FePt5Cu2 (I4/mmm) was studied in r²SCAN (remark: metallic, and in good metals electrons carry most of the heat), where its B/G equals 2.74, its P-wave velocity VP equals 4.47 km s⁻¹, its shear-wave speed cs equals 2.22 km s⁻¹, its mean sound speed equals 2.49 km s⁻¹, its θ_Debye equals 307 K and its amorphous limit of the lattice thermal conductivity equals 0.85 W m⁻¹ K⁻¹.

C10H12N4O5S (P1) was studied in r2SCAN+rVV10, where its B/G equals 2.46, its P-wave velocity VP equals 4.23 km s⁻¹, its shear-wave speed cs equals 2.17 km s⁻¹, its mean sound speed equals 2.43 km s⁻¹, its θ_Debye equals 346 K and its amorphous limit of the lattice thermal conductivity equals 1.1 W m⁻¹ K⁻¹.

Within r²SCAN, Mg2Pd3In2 (R-3m) (remark: metallic, and in good metals electrons carry most of the heat) is found to have a B/G of 2.38, a P-wave velocity VP of 4.42 km s⁻¹, a shear-wave speed cs of 2.29 km s⁻¹, a mean sound speed of 2.57 km s⁻¹, a θ_Debye of 289 K and an amorphous limit of the lattice thermal conductivity of 0.72 W m⁻¹ K⁻¹.

Within r²SCAN, CaLaAl3O7 (Cmm2) is found to have a B/G of 2.04, a P-wave velocity VP of 7.09 km s⁻¹, a shear-wave speed cs of 3.86 km s⁻¹, a mean sound speed of 4.31 km s⁻¹, a θ_Debye of 545 K and an amorphous limit of the lattice thermal conductivity of 1.5 W m⁻¹ K⁻¹.